Computed values

Formula; Symmetry; Method; Result
Cu3TaTeS3; R3m; r2SCAN + SOC; "spin splitting ΔE_VB 0.00 meV; spin-orbit-induced spin splitting in the conduction band 22 meV; spin-splitting coefficient α_CB 0.32 eV Å"
C12H36AlCl3O6S6; R-3; r2SCAN + SOC; "spin splitting ΔE_VB 0.00 meV; coefficient α of the SOC-induced valence-band spin splitting 0.00 eV Å; spin-orbit-induced spin splitting in the conduction band 0.00 meV; spin-splitting coefficient α_CB 0.00 eV Å"
RbLi6TaO6; R-3m; r2SCAN + SOC; "spin splitting ΔE_VB 0.00 meV; coefficient α of the SOC-induced valence-band spin splitting 0.00 eV Å; spin-orbit-induced spin splitting in the conduction band 0.00 meV; spin-splitting coefficient α_CB 0.00 eV Å"
Na3Rh3GeO8; R-3m; r2SCAN + SOC; "spin splitting ΔE_VB 0.00 meV; coefficient α of the SOC-induced valence-band spin splitting 0.00 eV Å; spin-orbit-induced spin splitting in the conduction band 0.00 meV; spin-splitting coefficient α_CB 0.00 eV Å"